Computed values

C$_{22}$H$_{24}$S$_2$ in P$\bar{1}$, #2, under an applied pressure of 1 GPa / HSE06+D3 / largest S–ligand distance in the first coordination shell: 1.733 Å / volumetric strain: -7.176 %
Ca$_2$AuCu$_4$As$_3$ in P$\bar{4}$m2, #115, biaxial ε$_∥$ = +1.2%, (001) plane / PBEsol / calculated band gap: 0.0 eV
MnFe$_3$Co in I4mm, #107 / PBEsol+DMFT / highest long-lived on-site d-electron moment in the paramagnetic (PM) phase: 2.186 μ_B / max. instantaneous d moment: 2.832 μ_B
Ca2CoZnO6 in C2/m, at the lattice parameters of Ca2IrZnO6 / r2SCAN / density of states within about 0.2 eV of the Fermi energy: 0.443 states/eV per atom / spin polarization ratio near the Fermi energy: -96.65 % / maximum spin magnetic moment on a single atom: 1.709 μ_B
MoWB in P4/mbm, #127 / PBEsol / average volume per atom: 12 Å³ per atom
LaAu$_2$Cd$_2$ in I4/mmm, #139 / GAM / density of states within about 0.2 eV of the Fermi energy: 0.802 states/eV per atom
Au$_2$InSn in Pmmn, #59, initial space group P21/m / LDA (remark: doubtful: it includes the strain energy of another functional's geometry) / energy difference ΔE with respect to the Pmmn phase: 0.010 meV/atom
MgSnPAs in I212121 / HSE06 / ΔH$_f$: -0.4 eV atom⁻¹